Computed values

Compound	Space group	System	Theory	Remark	Result
AgBiCrMoO8	I-4	biaxially strained by -2% in the (110) plane	DFT (PBE)	-	strain-induced change in total energy 3.539 meV atom⁻¹; mean in-plane stress σ_∥ (positive = tensile) -2.188 GPa
Bi3Te2S	P-3m1	-2.4% biaxial strain in the (0001) plane	PET-MAD-S 1.6+D3(BJ) (machine-learned potential)	-	strain-induced change in total energy 6.484 meV atom⁻¹; mean in-plane stress σ_∥ (positive = tensile) -1.383 GPa
tetragonal perovskite barium titanate	-	biaxially strained by +1.5% in the (100) plane	DFT (PBEsol)	-	strain-induced change in total energy 3.822 meV atom⁻¹; mean in-plane stress σ_∥ (positive = tensile) 3.226 GPa
Cu2O	R-3m	+2.4% uniaxial strain along [1-100], other dimensions held	DFT (PBEsol)	doubtful	strain-induced change in total energy 3.172 meV atom⁻¹
CuGaPCl	I212121	biaxially strained by -1.5% in the (001) plane	PET-OMAD-S (machine-learned potential)	-	strain-induced change in total energy 2.320 meV atom⁻¹; mean in-plane stress σ_∥ (positive = tensile) -1.161 GPa
wurtzite AlP	P63mc	+2% uniaxial strain along [11-20]	DFT (PBEsol)	-	strain-induced change in total energy 3.021 meV atom⁻¹; σ (uniaxial, tension positive) 2.352 GPa
In4Al2As5Sb	Cm	biaxially strained by +1% in the (100) plane	r2SCAN meta-GGA	-	strain-induced change in total energy 2.077 meV atom⁻¹; mean in-plane stress σ_∥ (positive = tensile) 1.206 GPa
Se (selenium)	P3121	under uniaxial strain of +1% in the [0001] direction	PBE+D3	-	strain-induced change in total energy 0.534 meV atom⁻¹; σ (uniaxial, tension positive) 0.647 GPa